1. SiMe3Cl adsorbed on fluorinated monoclinic HfO2(-111), with 18.3 F per nm², coverage 0.76 per nm², intact: RPA@PBEsol//r2SCAN+rVV10 (remark: not checked against measurements; the surface is metastable, as it has a lower form; a bond of the surface opens) E_ads (negative for stable adsorption) -0.64 eV
2. NH3 on bare silicon(111), (2×2) with adatoms and rest atoms, coverage 0.65 per nm², intact: HSE06-D3//r2SCAN+rVV10 (remark: the same calculation in r2SCAN+rVV10 missed its lab check) E_ads (negative for stable adsorption) -0.97 eV
3. RuCp2 adsorbed on Ru(10-15): optB88-vdW//rev-vdW-DF2 (remark: the same calculation in rev-vdW-DF2 missed its lab check; some starts fell apart, so it may be short-lived) adsorption energy (negative values indicate binding) -3.31 eV, reaction energy of formation from solid ruthenium, gaseous CH4 and gaseous H2 8.67 eV
4. CH3CH2CH2CH3 on Al-terminated RuAl(100): optB88-vdW//rev-vdW-DF2 (remark: the same calculation in rev-vdW-DF2 missed its lab check) adsorption energy (negative values indicate binding) -0.46 eV, E_f (vs. CH4(g), H2(g)) 1.50 eV